First-principles data

RPBE on rescaled r2SCAN geometries predicts that a free-standing 1.09 nm thick (110) film of Ru2Al3 (I4/mmm) (5 atomic layers, 300 K, current along [1-1-1]) (remark: not checked against measurements) has a conductance per unit width in the ballistic limit (Fermi energy shifted by -0.2 eV) of 4.64 G₀/nm, a conductance per unit width in the ballistic limit (Fermi energy shifted by -0.1 eV) of 4.47 G₀/nm, a conductance per unit width in the ballistic limit (Fermi energy shifted by +0.1 eV) of 5.29 G₀/nm and a conductance per unit width in the ballistic limit (Fermi energy shifted by +0.2 eV) of 5.41 G₀/nm.
r2SCAN ΔSCF on r2SCAN+rVV10 geometries gives a Cl atom (bonded to 3 Ag of the surface) of the adsorbed product of the step MoO2Cl2 → MoO2Cl* + Cl* on pristine silver (111) substrate (coverage 0.87 per nm²) (remark: its lab check passed, but had no case like this; the product may have lower forms) a Cl 2p3/2 core-level binding energy (CLBE, Fermi-level reference, aligned to one measured peak) of 197.64 eV.
dielectric-dependent range-separated hybrid r2SCAN predicts that a single platinum atom adsorbed on a suspended GaSe monolayer (remark: the same atoms are lower as another defect; such values missed their lab check) has a transition level ε(0/+) measured from the VBM of 0.52 eV, a donor ionization energy (0/+) of 3.22 eV, an ε(+1/0) − E_vac of -6.28 eV, an acceptor ionization energy (-/0) of 2.94 eV, a transition level ε(-/0) measured down from the CBM of 0.80 eV and an ε(0/-1) − E_vac of -3.85 eV.
r2SCAN meta-GGA gives substitutional rhenium on the magnesium site (Re_Mg) in magnesium oxide (MgO) (No. 225) (charge +2, 3 unpaired electrons) an off-center displacement of Re of 0.00 Å.
r2SCAN molecular dynamics predicts that the recoil ejection of F from the surface of fluorinated monoclinic HfO2(001), with 7.6 bridging F per nm², then modified (O replaced by 2 F: 5.7 per nm²) (kick along the outward normal to the F atom, which has 3 F-Hf bonds to the surface and lies 2.37 Å below the highest atom, 1.06 nm² cell at 0 K, one trajectory after a recoil of 16.62 eV) has an out-of-plane kinetic energy of the fluorine atom at 4.18 fs of 15.91 eV, an out-of-plane kinetic energy of the fluorine atom at 8.55 fs of 13.29 eV, an out-of-plane kinetic energy of the fluorine atom at 12.65 fs of 9.32 eV, an out-of-plane kinetic energy of the fluorine atom at 18.45 fs of 5.74 eV, an out-of-plane kinetic energy of the fluorine atom at 25.92 fs of 4.02 eV and an out-of-plane kinetic energy of the fluorine atom at 34.25 fs of 2.91 eV.
harmonic transition-state theory on r2SCAN+rVV10//rev-vdW-DF2 gives the reaction Ti(CH2)(CH3)Cp2* → Ti(CH3)Cp2* + CH2* on Si/Ti-terminated Ti5Si3(0001) (remark: the same calculation in rev-vdW-DF2 missed its lab check on barriers; a bond is so stretched that an adsorbate may be little more than its pieces; run without spin, with rev-vdW-DF2's change with spin added; the program warned about an electronic state; an adsorbate's ring lies on the surface, and has nearly left its metal; the barrier may be far too high, as the path may not begin at the reactant's lowest pose) a log10(k_f/s⁻¹) at 200 °C of 0.9, a log10(k_f/s⁻¹) at 300 °C of 2.9 and a log10(k_f/s⁻¹) at 400 °C of 4.4.
r2SCAN meta-GGA predicts that a Ga atom (bonded to 6 O; 3.82 Å from the defect) at an O vacancy holding two H (charge +2; as one H on metal and a hydroxyl; the missing O was bonded to 3 Ga; nearest metals Ga at 1.8 Å, Ga at 1.8 Å, Ga at 2.3 Å, Ga at 2.9 Å and Ga at 3.3 Å) in amorphous Ga2O3 (remark: not checked against measurements; a learned potential made the glass; without the cell's charged background, about 0.2 eV higher per unit of positive charge; with the core hole its sign may differ) has a ΔE_B(Ga 1s, initial state) with respect to the pristine-film Ga average of -0.28 eV and a Ga 1s BE shift (initial state only, same atom, defective minus pristine) of 0.33 eV.
TASK on r2SCAN geometries predicts that Bi-doped In2O3 (Ia-3, 6.25% of In sites substituted, 1.9×10²¹ cm⁻³) (periodic array of neutral dopants, site beside 6 O, at the undoped r2SCAN lattice, site symmetry -3, no spin-orbit coupling) (remark: not checked against measurements; another form is close in energy, and other methods may prefer it) has a change in energy with doping of the lowest level arising from valence band edge splitting of -0.087 eV, a spectral weight carried by the lowest component of the split valence band maximum of 55 %, an energy shift upon doping of the second-lowest component of the split valence band maximum of 0.002 eV and a Bloch spectral weight of the second level of the split VBM in order of increasing energy of 39 %.
r2SCAN+rVV10 gives a free-standing Hf0.5Zr0.5O2 slab (parent phase: polar orthorhombic Pca21, orientation: (101), cation layers: 8) (polar axis c, Hf and Zr in alternate planes, with 1 HCl taken up on each face per 37 Å² cell) (remark: not checked against measurements; it may have no barrier to the lower form; only metastable) a percentage change from bulk in the separation of cation layers 1 and 2 (labelled from the positively polarised face) of -16.9 %, a percentage change from bulk in the separation of cation layers 2 and 3 (labelled from the positively polarised face) of 6.6 %, a percentage change from bulk in the separation of cation layers 3 and 4 (labelled from the positively polarised face) of -1.7 %, a percentage change from bulk in the separation of cation layers 4 and 5 (labelled from the positively polarised face) of 2.5 %, a percentage change from bulk in the separation of cation layers 5 and 6 (labelled from the positively polarised face) of 0.1 % and a percentage change from bulk in the separation of cation layers 6 and 7 (labelled from the positively polarised face) of 4.2 %.
PBEsol on HSE06 geometries gives an oxygen-on-nitrogen antisite defect complexed with a nitrogen-on-oxygen antisite defect (O_N–N_O) in sinoite (Si2N2O) (charge -1, spin 1/2, about C1 symmetry, nucleus: O with 2 Si at 1.61 to 1.63 Å, 1.61 Å from the atom with the most spin) (remark: this charge is never the stable one) an isotropic ¹⁷O HFCC of -32.6 MHz, an electron–nuclear dipolar coupling constant T for ¹⁷O (A∥ = A_iso + 2T) of -14.4 MHz, a ¹⁷O quadrupolar coupling constant C_Q of -4.28 MHz and a spin-up minus spin-down electron count in the atom's Voronoi cell of 0.090 electrons.
r2SCAN with a full core hole predicts that an O atom (neighbours Ga at 1.91 Å (which has 5 O), In at 2.06 Å (5 O), In at 2.15 Å (5 O); 3.54 Å from the defect) at an O vacancy (charge 0; the missing O was bonded to 1 In, 2 Ga and 1 Zn; nearest metals Ga at 1.5 Å, Zn at 1.8 Å, In at 2.3 Å, Ga at 2.8 Å and Zn at 3.1 Å) in amorphous In-Ga-Zn oxide (In:Ga:Zn = 1:4:1) (remark: such values missed their lab check; a learned potential made the glass) has a ΔE_onset (O K-edge XAS, relative to the same atom without the defect) of -0.39 eV and a shift of the intensity-weighted mean energy of the O K-edge absorption vs. the same atom with the defect absent of 0.34 eV.
HSE06 on r2SCAN geometries gives an In atom (bonded to 6 O; to 5 O without the defect; 3.65 Å from the defect) at an O vacancy with one H 2.1 Å away (charge -1; as H on metal; the missing O was bonded to 3 Ga; the metals nearest to the vacant site are Ga at 1.7 Å, In at 1.7 Å, Ga at 2.7 Å, Ga at 3.3 Å and Ga at 3.4 Å) in amorphous In-Ga oxide (In:Ga = 1:1) (remark: such values missed their lab check, which had only other elements; a learned potential made the glass; metals trap two of the electrons, and in HSE06 such forms are almost never as stable as charge +1; includes a lasting rearrangement of the glass) a nuclear quadrupole interaction constant C_Q(¹¹⁵In) of 163 MHz.
RPBE//rev-vdW-DF2 predicts that the surface reaction SiH2I2* → SiH2I* + I* on nickel-terminated δ-Ni2Si(100) (axes b < a < c) precovered with 13.4 silicon atoms/nm² (1.05 nm² cell) (remark: the surface itself rearranges; the saddle is mainly another motion than the bond's breaking; it binds differently on the clean surface) has a ΔE_a,app (covered − clean), with gas-phase reference states of 1.73 eV.
r2SCAN meta-GGA predicts that interstitial Rh in WN (Pm-3m) (remark: not checked against measurements) has a heat of solution of Rh from bulk rhodium of 2.38 eV.
DFT-LDA predicts that tetragonal (P42/nmc) ZrO2 co-doped with Y on 12.5% and Ge on 6.25% of the cation sites, with compensating vacancies on 3.12% of the O sites (stress-free, one quasi-random Zr26Y4Ge2O62 cell) (remark: the same calculation in r2SCAN+rVV10 missed its lab check; the polar phase is strongly distorted) has a relative energy (polar Pca2_1 phase = 0) of -66.4 meV per formula unit.
LAK on r2SCAN geometries gives a Zn atom (bonded to 4 O; 3.53 Å from the defect) at an O vacancy (charge +2; the missing O was bonded to 1 In and 3 Zn; nearest metals Zn at 2.1 Å, Zn at 2.1 Å, In at 2.5 Å, Zn at 2.8 Å and In at 3.3 Å) in In-Zn-O in the amorphous phase (In:Zn at. ratio 1:3) (remark: such values missed their lab check; a learned potential made the glass) a QCC C_Q for Zn-67 of -15.4 MHz.